First-principles data

According to r²SCAN ΔSCF on r²SCAN+rVV10 geometries, a surface N atom (bonded to 2 Si, and to Al of the adsorbate; 1.5 Å below the adsorbate-free surface's top heavy atom) beside the adsorbed product of the step N-H* + AlCl3 → N-AlCl2* + HCl on β-Si3N4 (0001) with surface densities of 6.0 nm⁻² for NH2 and 6.0 nm⁻² for NH (coverage 0.67 per nm²) (remark: its lab check passed, but had no case like this; the product may have lower forms) has a N 1s core ionization energy (relative to the vacuum level of the surface with no adsorbate, calibrated using one experimental peak) of 400.05 eV, a N 1s relative binding energy (substrate line set to zero) of -0.37 eV, a N 1s BE shift from the substrate line (initial-state part only) of -0.45 eV and a N 1s final-state shift vs. the substrate line of 0.08 eV.
According to DD-PBE0 on HSE06 geometries, the point defect V_Mg in magnesium oxide (MgO) (charge 0, spin 1, about D4h symmetry, nucleus: O with 5 Mg at 2.01 to 2.06 Å, 3.05 Å from the atom with the most spin, mean of 4 alike) (remark: HSE06, which gave the structure, may spread the hole too far; the sign means little, as η is near 1) has a quadrupolar coupling constant χ of oxygen-17 of 0.86 MHz.
According to B3LYP-D4/C-PCM with no outer waters, aqueous [VOF2(OH)(H2O)]⁻ (distorted trigonal bipyramidal, doublet) has a d_min(V–F) of 1.880 Å, a max. V-F bond distance of 1.890 Å, a vanadium–oxo bond distance of 1.615 Å, a V–OH distance of 1.888 Å and a distance between vanadium and the coordinated water oxygen of 2.138 Å.
According to LAK on r²SCAN geometries, an O atom (bonded to 1 Ga and 2 Zn at 1.77 to 1.95 Å) in InGaZnO4 (amorphous, low density, 5.24 g/cm³) (defect-free, quenched sample 7) (remark: such values missed their lab check; a learned potential made the glass) has a C_Q(¹⁷O) of 4.20 MHz.